{"formula": "CeRuPO", "sg": "P4/nmm", "case": "99Ru Mössbauer spectrum", "xc": "r2SCAN meta-GGA", "Ru isomer shift relative to Ru metal [mm/s]": -0.36, "Ru Mössbauer quadrupole coupling constant e²qQ [mm/s]": 0.45, "principal component of the electric field gradient at the ruthenium site [×10²¹ V/m²]": 5.85, "η of the EFG at Ru": 0.00}
{"formula": "La6Ru2Au", "sg": "No. 12", "case": "99Ru Mössbauer spectrum", "xc": "r2SCAN meta-GGA", "Ru isomer shift relative to Ru metal [mm/s]": -0.06, "Ru Mössbauer quadrupole coupling constant e²qQ [mm/s]": 1.20, "principal component of the electric field gradient at the ruthenium site [×10²¹ V/m²]": 15.5, "η of the EFG at Ru": 0.36}
{"formula": "LiSrRuF6", "sg": "P312", "case": "99Ru Mössbauer spectrum", "xc": "r2SCAN meta-GGA", "Ru isomer shift relative to Ru metal [mm/s]": -0.76, "Ru Mössbauer quadrupole coupling constant e²qQ [mm/s]": 1.55, "principal component of the electric field gradient at the ruthenium site [×10²¹ V/m²]": 20.0, "η of the EFG at Ru": 0.00}
{"formula": "Sc4Ru2Sn5", "sg": "P2/m", "case": "99Ru Mössbauer spectrum", "xc": "r2SCAN meta-GGA", "Ru isomer shift relative to Ru metal [mm/s]": -0.19, "Ru Mössbauer quadrupole coupling constant e²qQ [mm/s]": 0.52, "principal component of the electric field gradient at the ruthenium site [×10²¹ V/m²]": 6.70, "η of the EFG at Ru": 0.28}
{"formula": "Ru2CrAl", "sg": "No. 123", "case": "99Ru Mössbauer spectrum", "xc": "r2SCAN meta-GGA", "Ru isomer shift relative to Ru metal [mm/s]": -0.16, "Ru Mössbauer quadrupole coupling constant e²qQ [mm/s]": 0.05, "principal component of the electric field gradient at the ruthenium site [×10²¹ V/m²]": 0.61, "η of the EFG at Ru": 0.00}
{"formula": "Ca2RuIr3Ga4", "sg": "No. 115", "case": "99Ru Mössbauer spectrum", "xc": "r2SCAN meta-GGA", "Ru isomer shift relative to Ru metal [mm/s]": -0.44, "Ru Mössbauer quadrupole coupling constant e²qQ [mm/s]": 0.51, "principal component of the electric field gradient at the ruthenium site [×10²¹ V/m²]": 6.52, "η of the EFG at Ru": 0.00}
{"formula": "MgZrRuPt", "sg": "No. 216", "case": "99Ru Mössbauer spectrum", "xc": "r2SCAN meta-GGA", "Ru isomer shift relative to Ru metal [mm/s]": -0.38, "Ru Mössbauer quadrupole coupling constant e²qQ [mm/s]": 0.00}
{"formula": "Sc2RuGa", "sg": "No. 123", "case": "99Ru Mössbauer spectrum", "xc": "r2SCAN meta-GGA", "Ru isomer shift relative to Ru metal [mm/s]": -0.06, "Ru Mössbauer quadrupole coupling constant e²qQ [mm/s]": 0.48, "principal component of the electric field gradient at the ruthenium site [×10²¹ V/m²]": 6.19, "η of the EFG at Ru": 0.00}
{"formula": "Ru2AlSi", "sg": "No. 123", "case": "99Ru Mössbauer spectrum", "xc": "r2SCAN meta-GGA", "Ru isomer shift relative to Ru metal [mm/s]": -0.42, "Ru Mössbauer quadrupole coupling constant e²qQ [mm/s]": -0.02, "principal component of the electric field gradient at the ruthenium site [×10²¹ V/m²]": -0.29, "η of the EFG at Ru": 0.00}
{"formula": "ScNiRuAl", "sg": "No. 216", "case": "99Ru Mössbauer spectrum", "xc": "r2SCAN meta-GGA", "Ru isomer shift relative to Ru metal [mm/s]": -0.31, "Ru Mössbauer quadrupole coupling constant e²qQ [mm/s]": 0.00}
{"formula": "Ti4RuS8", "sg": "No. 12", "case": "99Ru Mössbauer spectrum", "xc": "r2SCAN meta-GGA", "Ru isomer shift relative to Ru metal [mm/s]": -0.61, "Ru Mössbauer quadrupole coupling constant e²qQ [mm/s]": 0.25, "principal component of the electric field gradient at the ruthenium site [×10²¹ V/m²]": 3.29, "η of the EFG at Ru": 0.46}
{"formula": "Y3RuBi", "sg": "No. 11", "case": "99Ru Mössbauer spectrum", "xc": "r2SCAN+rVV10", "Ru isomer shift relative to Ru metal [mm/s]": 0.18, "Ru Mössbauer quadrupole coupling constant e²qQ [mm/s]": -0.46, "principal component of the electric field gradient at the ruthenium site [×10²¹ V/m²]": -5.91, "η of the EFG at Ru": 0.39}
{"formula": "Ta3Ru4Ga", "sg": "No. 123", "case": "99Ru Mössbauer spectrum", "xc": "r2SCAN meta-GGA", "Ru isomer shift relative to Ru metal [mm/s]": -0.17, "Ru Mössbauer quadrupole coupling constant e²qQ [mm/s]": 0.16, "principal component of the electric field gradient at the ruthenium site [×10²¹ V/m²]": 2.02, "η of the EFG at Ru": 0.15}
{"formula": "Sr2RuRhSi2", "sg": "No. 115", "case": "99Ru Mössbauer spectrum", "xc": "r2SCAN meta-GGA", "Ru isomer shift relative to Ru metal [mm/s]": -0.33, "Ru Mössbauer quadrupole coupling constant e²qQ [mm/s]": 0.36, "principal component of the electric field gradient at the ruthenium site [×10²¹ V/m²]": 4.62, "η of the EFG at Ru": 0.00}
{"formula": "YRuSi2", "sg": "P21/m", "case": "99Ru Mössbauer spectrum", "xc": "r2SCAN meta-GGA", "Ru isomer shift relative to Ru metal [mm/s]": -0.23, "Ru Mössbauer quadrupole coupling constant e²qQ [mm/s]": -0.27, "principal component of the electric field gradient at the ruthenium site [×10²¹ V/m²]": -3.49, "η of the EFG at Ru": 0.54}
{"formula": "Pu2RuPt3Si4", "sg": "No. 115", "case": "99Ru Mössbauer spectrum", "xc": "r2SCAN meta-GGA", "Ru isomer shift relative to Ru metal [mm/s]": -0.38, "Ru Mössbauer quadrupole coupling constant e²qQ [mm/s]": -0.34, "principal component of the electric field gradient at the ruthenium site [×10²¹ V/m²]": -4.42, "η of the EFG at Ru": 0.13}
{"formula": "RuZn13", "sg": "No. 12", "case": "99Ru Mössbauer spectrum", "xc": "r2SCAN meta-GGA", "Ru isomer shift relative to Ru metal [mm/s]": -0.52, "Ru Mössbauer quadrupole coupling constant e²qQ [mm/s]": -0.12, "principal component of the electric field gradient at the ruthenium site [×10²¹ V/m²]": -1.60, "η of the EFG at Ru": 0.69}
{"formula": "ZrRuIrGa", "sg": "No. 216", "case": "99Ru Mössbauer spectrum", "xc": "r2SCAN meta-GGA", "Ru isomer shift relative to Ru metal [mm/s]": -0.55, "Ru Mössbauer quadrupole coupling constant e²qQ [mm/s]": 0.00}
{"formula": "CaRu2GeSi", "sg": "No. 107", "case": "99Ru Mössbauer spectrum", "xc": "r2SCAN meta-GGA", "Ru isomer shift relative to Ru metal [mm/s]": -0.38, "Ru Mössbauer quadrupole coupling constant e²qQ [mm/s]": 0.65, "principal component of the electric field gradient at the ruthenium site [×10²¹ V/m²]": 8.33, "η of the EFG at Ru": 0.23}
{"formula": "La2Mg2Ru", "sg": "No. 15", "case": "99Ru Mössbauer spectrum", "xc": "r2SCAN meta-GGA", "Ru isomer shift relative to Ru metal [mm/s]": -0.07, "Ru Mössbauer quadrupole coupling constant e²qQ [mm/s]": 1.21, "principal component of the electric field gradient at the ruthenium site [×10²¹ V/m²]": 15.6, "η of the EFG at Ru": 0.88}
{"formula": "Ba2RuN3", "sg": "No. 64", "case": "99Ru Mössbauer spectrum", "xc": "r2SCAN meta-GGA", "Ru isomer shift relative to Ru metal [mm/s]": 0.19, "Ru Mössbauer quadrupole coupling constant e²qQ [mm/s]": -0.46, "principal component of the electric field gradient at the ruthenium site [×10²¹ V/m²]": -5.88, "η of the EFG at Ru": 0.80}
{"formula": "Ru2TaIn", "sg": "P4/mmm", "case": "99Ru Mössbauer spectrum", "xc": "r2SCAN meta-GGA", "Ru isomer shift relative to Ru metal [mm/s]": -0.42, "Ru Mössbauer quadrupole coupling constant e²qQ [mm/s]": -0.24, "principal component of the electric field gradient at the ruthenium site [×10²¹ V/m²]": -3.13, "η of the EFG at Ru": 0.36}
{"formula": "Ta2RuRh", "sg": "No. 139", "case": "99Ru Mössbauer spectrum", "xc": "r2SCAN meta-GGA", "Ru isomer shift relative to Ru metal [mm/s]": 0.05, "Ru Mössbauer quadrupole coupling constant e²qQ [mm/s]": 0.08, "principal component of the electric field gradient at the ruthenium site [×10²¹ V/m²]": 1.06, "η of the EFG at Ru": 0.00}
{"formula": "TiRuSb", "sg": "No. 62", "case": "99Ru Mössbauer spectrum", "xc": "r2SCAN meta-GGA", "Ru isomer shift relative to Ru metal [mm/s]": -0.48, "Ru Mössbauer quadrupole coupling constant e²qQ [mm/s]": -0.31, "principal component of the electric field gradient at the ruthenium site [×10²¹ V/m²]": -4.06, "η of the EFG at Ru": 0.81}
{"formula": "TaRuRhZn", "sg": "No. 216", "case": "99Ru Mössbauer spectrum", "xc": "r2SCAN meta-GGA", "Ru isomer shift relative to Ru metal [mm/s]": -0.33, "Ru Mössbauer quadrupole coupling constant e²qQ [mm/s]": 0.00}
{"formula": "TmRuGe", "sg": "No. 62", "case": "99Ru Mössbauer spectrum", "xc": "r2SCAN meta-GGA", "Ru isomer shift relative to Ru metal [mm/s]": -0.35, "Ru Mössbauer quadrupole coupling constant e²qQ [mm/s]": 0.43, "principal component of the electric field gradient at the ruthenium site [×10²¹ V/m²]": 5.52, "η of the EFG at Ru": 0.26}
{"formula": "La8Ru2Rh3", "sg": "No. 12", "case": "99Ru Mössbauer spectrum", "xc": "r2SCAN meta-GGA", "Ru isomer shift relative to Ru metal [mm/s]": 0.16, "Ru Mössbauer quadrupole coupling constant e²qQ [mm/s]": -0.38, "principal component of the electric field gradient at the ruthenium site [×10²¹ V/m²]": -4.93, "η of the EFG at Ru": 0.14}
{"formula": "Na6RuF12", "sg": "P-1", "case": "99Ru Mössbauer spectrum", "xc": "r2SCAN meta-GGA", "Ru isomer shift relative to Ru metal [mm/s]": 0.07, "Ru Mössbauer quadrupole coupling constant e²qQ [mm/s]": -0.13, "principal component of the electric field gradient at the ruthenium site [×10²¹ V/m²]": -1.68, "η of the EFG at Ru": 0.38}
{"formula": "ZrRuGa", "sg": "P-62m", "case": "99Ru Mössbauer spectrum", "xc": "r2SCAN meta-GGA", "Ru isomer shift relative to Ru metal [mm/s]": -0.29, "Ru Mössbauer quadrupole coupling constant e²qQ [mm/s]": 0.62, "principal component of the electric field gradient at the ruthenium site [×10²¹ V/m²]": 8.05, "η of the EFG at Ru": 0.00}
{"formula": "Ta3Ru2Rh", "sg": "No. 123", "case": "99Ru Mössbauer spectrum", "xc": "r2SCAN meta-GGA", "Ru isomer shift relative to Ru metal [mm/s]": 0.04, "Ru Mössbauer quadrupole coupling constant e²qQ [mm/s]": 0.07, "principal component of the electric field gradient at the ruthenium site [×10²¹ V/m²]": 0.88, "η of the EFG at Ru": 0.00}
{"formula": "Ag2RuO4", "sg": "Pnma", "case": "99Ru Mössbauer spectrum", "xc": "r2SCAN meta-GGA", "Ru isomer shift relative to Ru metal [mm/s]": 0.27, "Ru Mössbauer quadrupole coupling constant e²qQ [mm/s]": -1.18, "principal component of the electric field gradient at the ruthenium site [×10²¹ V/m²]": -15.2, "η of the EFG at Ru": 0.50}
{"formula": "TiRuRhSb", "sg": "No. 119", "case": "99Ru Mössbauer spectrum", "xc": "r2SCAN meta-GGA", "Ru isomer shift relative to Ru metal [mm/s]": -0.52, "Ru Mössbauer quadrupole coupling constant e²qQ [mm/s]": -0.17, "principal component of the electric field gradient at the ruthenium site [×10²¹ V/m²]": -2.22, "η of the EFG at Ru": 0.00}